First-principles data

Q: What does DFT-PBE give for a neutral selenium-site vacancy in GaAlAg<sub>2</sub>Se<sub>4</sub> (space group I-4) (pure-element reservoirs, 40-atom supercell)?
A: The defect formation energy is 2.65 eV.

Task: estimate the revPBE+D3(BJ) result for the (11-20) surface plane of GaInPAs (space group R3m) (6.2 Å slab) (remark: doubtful: it includes the strain energy of another functional's geometry).
Answer: E<sub>surf</sub> 0.92 J/m²

Q: What does DFT-PBE give for the (0001) surface plane of quartz-type germania (9.6 Å slab)?
A: The E<sub>surf</sub> is 0.50 J/m².

Task: estimate the DFT (LDA) result for SnPbSe<sub>2</sub>Te (space group R3m) (remark: doubtful: it includes the strain energy of another functional's geometry).
Answer: E<sub>form</sub> -0.25 eV/atom